KVS2 (R3m)
functional: PBEsol
magnetic moment per atom: 0.50 μB/atom

Ni₃Pt (Pm3̄m, No. 221), cell parameters taken from Ni₃Fe
functional: PBE
remark: doubtful
magnetic moment per atom: 0.45 μB/atom
experiment: unstrained Ni3Pt (Cu3Au type, Pm-3m): saturation moment per atom 0.415 μB (0 K, ordered state)

Zr₃Nb₂Cr₃N₈ (Pm, No. 6), cell parameters taken from Ti₃Nb₂Cr₃N₈
functional: r2SCAN
magnetic moment per atom: 0.41 μB/atom

Ca₂Cr₂SiO₇ (P4̄2₁m, No. 113)
functional: PBE+U
magnetic moment per atom: 0.50 μB/atom

nickel monoaluminide (NiAl) (P6̄m2, No. 187), cell parameters taken from NiPt
functional: PBE
magnetic moment per atom: 0.00 μB/atom

BaMn2Bi2 (I4/mmm), +2.4% biaxial strain in the (100) plane
functional: PBE
magnetic moment per atom: 0.00 μB/atom

Fe₃AlSi (Pm3̄m, No. 221)
functional: PBE
magnetic moment per atom: 1.10 μB/atom

monoclinic MnSb₂S₄ (C2/m, No. 12), (001)-plane biaxial strain: +0.75%
functional: LDA
magnetic moment per atom: 0.71 μB/atom

Cs₂RbVF₇ (P4/mbm, No. 127)
functional: PBE+U
magnetic moment per atom: 0.09 μB/atom

SrMn₉Ge₂ (I4₁/amd, No. 141)
functional: PBE
magnetic moment per atom: 0.91 μB/atom

AuVO₂ (R3̄m, No. 166), FM state
functional: HSE06
magnetic moment per atom: 0.27 μB/atom

MnPTe₃, 2D sheet
functional: LDA (VWN)
magnetic moment per atom: 0.32 μB/atom

trichromium silicide (Cr₃Si) (Fm3̄m, No. 225), under biaxial strain of +3% in the (110) plane, other dimensions fixed
functional: PBEsol
remark: doubtful
magnetic moment per atom: 0.43 μB/atom

NaLi₃Mn₄O₈ (C2/m, No. 12)
functional: PBE+U
magnetic moment per atom: 0.00 μB/atom

Fe₂CoNi (Pmmm, No. 47), (100)-plane biaxial strain: +1%
functional: PBE
magnetic moment per atom: 1.80 μB/atom

BaSrRu₂O₆ (Imm2, No. 44)
functional: PBE
magnetic moment per atom: 0.38 μB/atom

MnCl2 (C2/m), +2.25% shear strain between [100] and [010]
functional: LDA
magnetic moment per atom: 0.00 μB/atom

Co₆TaGeSi (P6̄, No. 174), FM state
functional: revTPSS
magnetic moment per atom: 0.41 μB/atom

CdMnSe₂ (Pm, No. 6), (100)-plane biaxial strain: +2%
functional: mBJ
magnetic moment per atom: 0.00 μB/atom

CaCo2Si4O12 (C2)
functional: HSE03
magnetic moment per atom: 0.42 μB/atom

Cd₄Ni₂O₇ (Cmce, No. 64)
functional: PBE+U
magnetic moment per atom: 0.15 μB/atom

VGeO₄ (Cmmm, No. 65)
functional: revPBE
magnetic moment per atom: 0.17 μB/atom

ZrMo₃Fe₃Ge₆ (Cmm2, No. 35)
functional: AM05
remark: not the ground state
magnetic moment per atom: 0.54 μB/atom

Ti₃VS₅Se₃ (P3m1, No. 156)
functional: optB86b-vdW
magnetic moment per atom: 0.06 μB/atom